DFT results

compound & system & method & remark & result \\
\hline
Ga–Sr pair (neutral atoms, isolated) & energies in the center-of-mass system, classical scattering by the repulsive branch of the lowest state identified & scalar-relativistic MP2 & not checked against measurements & elastic momentum-transfer cross section Q$_m$ at 100 eV 4.31 Å²; elastic momentum-transfer cross section Q$_m$ at 300 eV 2.58 Å²; elastic momentum-transfer cross section Q$_m$ at 1000 eV 1.41 Å²; elastic momentum-transfer cross section Q$_m$ at 3000 eV 0.745 Å² \\
Ar–Pd pair (neutral atoms, isolated) & energies in the center-of-mass system, classical scattering by the repulsive branch of the lowest state identified & scalar-relativistic PBE0 & not checked against measurements & elastic momentum-transfer cross section Q$_m$ at 100 eV 3.87 Å²; elastic momentum-transfer cross section Q$_m$ at 300 eV 2.40 Å²; elastic momentum-transfer cross section Q$_m$ at 1000 eV 1.30 Å²; elastic momentum-transfer cross section Q$_m$ at 3000 eV 0.638 Å² \\
B–Co pair (neutral atoms, isolated) & energies in the center-of-mass system, classical scattering by the repulsive branch of the lowest state identified & scalar-relativistic LDA & not checked against measurements & elastic momentum-transfer cross section Q$_m$ at 100 eV 1.67 Å²; elastic momentum-transfer cross section Q$_m$ at 300 eV 0.972 Å²; elastic momentum-transfer cross section Q$_m$ at 1000 eV 0.434 Å²; elastic momentum-transfer cross section Q$_m$ at 3000 eV 0.176 Å² \\
Br–Zr pair (neutral atoms, isolated) & energies in the center-of-mass system, classical scattering by the repulsive branch of the lowest state identified & scalar-relativistic CCSD(T) & not checked against measurements; less sure, as one determinant describes the pair poorly & elastic momentum-transfer cross section Q$_m$ at 100 eV 4.87 Å²; elastic momentum-transfer cross section Q$_m$ at 300 eV 2.96 Å²; elastic momentum-transfer cross section Q$_m$ at 1000 eV 1.54 Å²; elastic momentum-transfer cross section Q$_m$ at 3000 eV 0.816 Å² \\
Cd–Cs pair (neutral atoms, isolated) & energies in the center-of-mass system, classical scattering by the repulsive branch of the lowest state identified & scalar-relativistic MP2 & not checked against measurements & elastic momentum-transfer cross section Q$_m$ at 100 eV 5.73 Å²; elastic momentum-transfer cross section Q$_m$ at 300 eV 3.67 Å²; elastic momentum-transfer cross section Q$_m$ at 1000 eV 2.10 Å²; elastic momentum-transfer cross section Q$_m$ at 3000 eV 1.12 Å² \\
He–Kr pair (neutral atoms, isolated) & energies in the center-of-mass system, classical scattering by the repulsive branch of the lowest state identified & scalar-relativistic MP2 & the same calculation in r2SCAN missed its lab check on noble gases' repulsion below 80 eV; less sure, as one determinant describes the pair poorly & elastic momentum-transfer cross section Q$_m$ at 100 eV 1.64 Å²; elastic momentum-transfer cross section Q$_m$ at 300 eV 0.764 Å²; elastic momentum-transfer cross section Q$_m$ at 1000 eV 0.276 Å²; elastic momentum-transfer cross section Q$_m$ at 3000 eV 0.0969 Å² \\
Cl–Y pair (neutral atoms, isolated) & energies in the center-of-mass system, classical scattering by the repulsive branch of the lowest state identified & scalar-relativistic PBE0 & not checked against measurements & elastic momentum-transfer cross section Q$_m$ at 100 eV 4.17 Å²; elastic momentum-transfer cross section Q$_m$ at 300 eV 2.46 Å²; elastic momentum-transfer cross section Q$_m$ at 1000 eV 1.18 Å²; elastic momentum-transfer cross section Q$_m$ at 3000 eV 0.567 Å² \\
Al–Mn pair (neutral atoms, isolated) & energies in the center-of-mass system, classical scattering by the repulsive branch of the lowest state identified & scalar-relativistic ωB97M-V & not checked against measurements & elastic momentum-transfer cross section Q$_m$ at 100 eV 2.97 Å²; elastic momentum-transfer cross section Q$_m$ at 300 eV 1.73 Å²; elastic momentum-transfer cross section Q$_m$ at 1000 eV 0.789 Å²; elastic momentum-transfer cross section Q$_m$ at 3000 eV 0.359 Å² \\
F–Au pair (neutral atoms, isolated) & energies in the center-of-mass system, classical scattering by the repulsive branch of the lowest state identified & scalar-relativistic Hartree-Fock & not checked against measurements & elastic momentum-transfer cross section Q$_m$ at 100 eV 3.25 Å²; elastic momentum-transfer cross section Q$_m$ at 300 eV 1.99 Å²; elastic momentum-transfer cross section Q$_m$ at 1000 eV 1.04 Å²; elastic momentum-transfer cross section Q$_m$ at 3000 eV 0.511 Å² \\
H–K pair (neutral atoms, isolated) & energies in the center-of-mass system, classical scattering by the repulsive branch of the lowest state identified & scalar-relativistic CCSD(T) & not checked against measurements; less sure, as one determinant describes the pair poorly & elastic momentum-transfer cross section Q$_m$ at 300 eV 0.344 Å²; elastic momentum-transfer cross section Q$_m$ at 1000 eV 0.0967 Å²; elastic momentum-transfer cross section Q$_m$ at 3000 eV 0.0251 Å² \\
O–F pair (neutral atoms, isolated) & energies in the center-of-mass system, classical scattering by the repulsive branch of the lowest state identified & scalar-relativistic PBE0 & not checked against measurements; the basis may hold a barely bound electron too tightly & elastic momentum-transfer cross section Q$_m$ at 100 eV 1.32 Å²; elastic momentum-transfer cross section Q$_m$ at 300 eV 0.748 Å²; elastic momentum-transfer cross section Q$_m$ at 1000 eV 0.323 Å²; elastic momentum-transfer cross section Q$_m$ at 3000 eV 0.114 Å² \\
an isolated pair of neutral Zn and Te atoms & lowest electronic state found, classical scattering by the repulsive part of the potential, by centre-of-mass energy & scalar-relativistic CCSD(T) & not checked against measurements & elastic momentum-transfer cross section Q$_m$ at 100 eV 4.40 Å²; elastic momentum-transfer cross section Q$_m$ at 300 eV 2.85 Å² \\
Ti–Pt pair (neutral atoms, isolated) & energies in the center-of-mass system, classical scattering by the repulsive branch of the lowest state identified & scalar-relativistic CCSD(T) & not checked against measurements & elastic momentum-transfer cross section Q$_m$ at 100 eV 4.11 Å²; elastic momentum-transfer cross section Q$_m$ at 300 eV 2.69 Å²; elastic momentum-transfer cross section Q$_m$ at 1000 eV 1.55 Å²; elastic momentum-transfer cross section Q$_m$ at 3000 eV 0.834 Å² \\
an isolated pair of neutral F and Xe atoms & lowest electronic state found, classical scattering by the repulsive part of the potential, by centre-of-mass energy & scalar-relativistic r²SCAN & not checked against measurements & elastic momentum-transfer cross section Q$_m$ at 100 eV 3.31 Å²; elastic momentum-transfer cross section Q$_m$ at 300 eV 2.03 Å²; elastic momentum-transfer cross section Q$_m$ at 1000 eV 0.992 Å²; elastic momentum-transfer cross section Q$_m$ at 3000 eV 0.460 Å² \\
an isolated pair of neutral Ge and Ba atoms & lowest electronic state found, classical scattering by the repulsive part of the potential, by centre-of-mass energy & scalar-relativistic r²SCAN & not checked against measurements & elastic momentum-transfer cross section Q$_m$ at 100 eV 5.09 Å²; elastic momentum-transfer cross section Q$_m$ at 300 eV 3.12 Å²; elastic momentum-transfer cross section Q$_m$ at 1000 eV 1.72 Å²; elastic momentum-transfer cross section Q$_m$ at 3000 eV 0.900 Å² \\
an isolated pair of neutral H and Ne atoms & lowest electronic state found, classical scattering by the repulsive part of the potential, by centre-of-mass energy & scalar-relativistic r²SCAN & not checked against measurements & elastic momentum-transfer cross section Q$_m$ at 100 eV 0.406 Å²; elastic momentum-transfer cross section Q$_m$ at 300 eV 0.170 Å²; elastic momentum-transfer cross section Q$_m$ at 1000 eV 0.0475 Å² \\